Computed values

Within r2SCAN+rVV10, the etch step (*Si)2(*SiH)Si• + CF4(g) → (*Si)2(*SiH)SiF + CF3(g) (the dangling bond taking F from CF4) on Si(100)-2×1 with the dangling bond of every dimer atom saturated by one H (1.18 nm² slab model) (remark: its k-points omit Γ, so the gap may be too wide) is found to have a lowest unoccupied eigenvalue of the reacted slab, referenced to the vacuum level, with no gas-phase products present of -3.79 eV.
The reaction O-H* + InMe3 → O-InMe2* + CH4 (first ligand exchange) on 4H-SiC(0001), with one OH on each top Si atom (0.98 nm² cell) was studied in HSE06-D3(BJ)//r2SCAN+rVV10 (remark: on the hexagonally stacked one of this polytype's two terraces), where its vacuum-aligned lowest empty level of the slab after reaction and purge of any gaseous product equals -2.96 eV.
Within HSE06-D3(BJ)//r2SCAN+rVV10, the etch step (*Ge)SiH2(OH) + HF(g) → *GeH + SiH2F(OH)(g) (HF breaking the last Si-Ge back bond) on Ge(111), with one H on each top Ge atom (1.25 nm² cell) (remark: its k-points omit Γ, so the gap may be too wide) is found to have a lowest unoccupied eigenvalue of the reacted slab, referenced to the vacuum level, with no gas-phase products present of -3.06 eV.
The reaction N-H* + Si2H6 → N-SiH2(SiH3)* + H2 (first ligand exchange) on (0001) surface of β-Si3N4 covered with NH2 (6.0 nm⁻²) and NH (6.0 nm⁻²) (lateral cell size 1.50 nm²) was studied in HSE06-D3(BJ)//r2SCAN+rVV10, where its vacuum-aligned lowest empty level of the slab after reaction and purge of any gaseous product equals -0.85 eV.
Within HSE06-D3(BJ)//r2SCAN+rVV10, the reaction O-ZrI3* + NH3 → O-ZrI2(NH2)* + HI (co-reactant's ligand exchange; following O-H* + ZrI4 → O-ZrI3* + HI; the grafted Zr is bonded to one O and one OH of the surface) on SiO2(101) (α-cristobalite, 4.9 single silanols/nm²) (lateral cell size 1.63 nm²) is found to have a vacuum-aligned lowest empty level of the slab after reaction and purge of any gaseous product of -3.10 eV.
Within HSE06-D3(BJ)//r2SCAN+rVV10, the reaction O-H* + ZnEt2 → O-ZnEt* + C2H6 (first ligand exchange) on hydroxylated β-Ga2O3(010), with 5.8 terminal OH and 5.8 bridging OH per nm² (1.37 nm² cell) is found to have a vacuum-aligned lowest empty level of the slab after reaction and purge of any gaseous product of -3.24 eV.
Within HSE06-D3(BJ)//r2SCAN+rVV10, the reaction O-H* + As(NMe2)3 → O-As(NMe2)2* + HNMe2 (first ligand exchange) on hydroxylated α-Al2O3(0001) (15.3 bridging OH nm⁻²) (lateral cell size 1.37 nm²) is found to have a vacuum-aligned lowest empty level of the slab after reaction and purge of any gaseous product of -0.69 eV.